Simulation summary

Crystal & Case & Theory & Remark & Isotropic ³¹P hyperfine coupling constant [MHz] & ³¹P dipolar HFC A$_{dip}$ (A∥ = A$_{iso}$ + 2A_dip) [MHz] \\
\hline
GaP (gallium phosphide) & hydrogen–vacancy defect pair (H$_{\mathrm{i}}$–V$_{\mathrm{P}}$), charge -1, spin 1/2, about Cs symmetry, nucleus: P with 4 Ga at 2.35 to 2.39 Å, 2.39 Å from the atom with the most spin, mean of 2 alike & DD-PBE0 on HSE06 geometries & the isotropic part lacks core polarization & 100 & 14.5 \\